| Crystal | System | Method | Remark | Defect level E(+2/+1) − Ev, hydrostatic strain with ΔV/V₀ = -1.5% [eV] | Defect level E(+2/+1) − Ev, hydrostatic strain with ΔV/V₀ = +1.5% [eV] | Thermodynamic transition level ε(+2/+1) relative to the valence band maximum under -2% biaxial strain in the (001) plane [eV] | Thermodynamic transition level ε(+2/+1) relative to the valence band maximum under +2% biaxial strain in the (001) plane [eV] | ε(+2/+1) − E_VBM under [100] uniaxial stress at -1% strain [eV] | ε(+2/+1) − E_VBM under [100] uniaxial stress at +1% strain [eV] |
|---|---|---|---|---|---|---|---|---|---|
| m-HfO₂ | interstitial O next to interstitial O, minimum-energy configuration at every charge state | HSE | the supercell may bias an open shell's anisotropy; not checked against measurements | 1.163 | 1.163 | 1.195 | 1.124 | 1.156 | 1.155 |